First-principles data

Within DFT-r2SCAN, the Ca-Ir-In compound Ca$_{15}$Ir$_{16}$In$_8$ [Pmm2, orthorhombic] (NSP calculation) is found to have a formation energy from the elements of -0.47 eV atom⁻¹.
Within DFT-r2SCAN, hafnium niobium carbide (HfNb$_2$C$_2$) [Immm, orthorhombic] is found to have a formation energy from the elements of -0.74 eV atom⁻¹.
Within DFT-r2SCAN, AgInGeS4 [I-4, no. 82] is found to have a formation energy from the elements of -0.51 eV atom⁻¹.
yttrium selenide (Y$_2$Se$_3$) [Pnma, orthorhombic] was studied in r2SCAN+rVV10, where its formation energy from the elements equals -2.19 eV atom⁻¹.
Within DFT-r2SCAN, cobalt iridium germanide (CoIrGe) [Pnma, orthorhombic] is found to have a formation energy from the elements of -0.10 eV atom⁻¹.
When CeAl4 (phase not stated) is measured, the formation enthalpy is -39 kcal/mol (298 K). the Ce-Al compound CeAl$_4$ [Imma, orthorhombic] was studied in DFT-r2SCAN, where its formation energy from the elements equals -0.35 eV atom⁻¹.
calcium yttrium oxide (CaY$_2$O$_4$) [Cmcm, orthorhombic] was studied in DFT-PBEsol, where its formation energy from the elements equals -3.41 eV atom⁻¹.
Within DFT-r2SCAN, Al$_3$ZnMg$_8$Ag$_4$Te$_{16}$ [P1, triclinic] is found to have a formation energy from the elements of -0.70 eV atom⁻¹.